Y3Cu2In9 in Immm by r2SCAN (remark: metallic, and in good metals electrons carry most of the heat) => K/G 2.10, speed of sound (longitudinal) 3.86 km s⁻¹, vt 2.08 km s⁻¹, average acoustic velocity 2.33 km s⁻¹, θD 243 K, minimum lattice contribution to the thermal conductivity 0.55 W/m·K
TiFe2Ir in F-43m by r2SCAN => cell volume per atom 13.4 Å^3/atom
manganous sulfite (MnSO3) in R-3 by r2SCAN+U => K/G 2.51, speed of sound (longitudinal) 5.49 km s⁻¹, vt 2.80 km s⁻¹, average acoustic velocity 3.13 km s⁻¹, θD 397 K, minimum lattice contribution to the thermal conductivity 1.1 W/m·K
NaTl2USe4 in P2/m by r2SCAN+rVV10 => heat of formation -1.04 eV per atom
CrCo7 in P-6m2 by r2SCAN => bulk modulus K 199 GPa
Nd3OsO7 in Cmcm by r2SCAN => modulus of rigidity 75.2 GPa, Young's modulus of elasticity 191 GPa, lateral contraction ratio ν 0.27, crystallographic density Dx 7.91 g/cm3, bulk modulus under hydrostatic loading 134 GPa, universal anisotropy factor AU 0.42
K3PbNp3S8 in R-3m by r2SCAN+rVV10 => Fermi-level DOS including spin-orbit effects 0.33 per eV per atom
Mg(SCN)2·4H2O in P21/c by r2SCAN+rVV10 => avg. Bader charge (N) -1.48 e, avg. Bader charge (H) 0.61 e, avg. Bader charge (Mg) 1.78 e, avg. Bader charge (C) 0.59 e, avg. Bader charge (O) -1.28 e, avg. Bader charge (S) 0.11 e